Calculated properties

| Formula | Space group | Case | Method | Remark | ⁶⁹Ga principal hyperfine coupling constant (smallest in magnitude) [MHz] | ⁶⁹Ga A-tensor eigenvalue of intermediate magnitude [MHz] | ⁶⁹Ga A-tensor eigenvalue of largest magnitude [MHz] |
|---|---|---|---|---|---|---|---|
| gallium mononitride | - | antimony atom occupying a nitrogen lattice site, charge +2, spin 1, about C1 symmetry, nucleus: Ga with 3 N at 1.91 to 1.92 Å and 1 Sb at 2.44 Å, 2.44 Å from the atom with the most spin | HSE06 | the ground state is unsure; the isotropic part lacks core polarization | -34.9 | -41.0 | -41.2 |
| beta-gallium sesquioxide | - | nitrogen atom occupying an oxygen lattice site, charge +2, spin 1/2, on the O site with 3 Ga at a mean 1.91 Å, about C1 symmetry, nucleus: Ga with 4 O at 1.79 to 1.96 Å, 2.8 Å from the atom with the most spin | HSE06 | the isotropic part lacks core polarization | -12.1 | -14.3 | -15.9 |
| zinc-blende GaAs | F-43m | vacancy of As next to interstitial H, charge -1, spin 1/2, about C1 symmetry, nucleus: Ga with 4 As at 2.45 to 2.46 Å, 4.13 Å from the atom with the most spin | HSE06 | this charge is never the stable one; the isotropic part lacks core polarization | 130 | 132 | 150 |
| indium gallium zinc oxide | #10 | vacancy–hydrogen complex (V_In–H_i), Ga and Zn ordered in rows, charge -1, spin 1/2, on the In site with 6 O at a mean 2.19 Å, about Cs symmetry, nucleus: Ga with 5 O at 1.87 to 2.17 Å, 4.8 Å from the atom with the most spin, mean of 2 alike | HSE06 | the isotropic part lacks core polarization | -2.67 | -3.27 | -3.33 |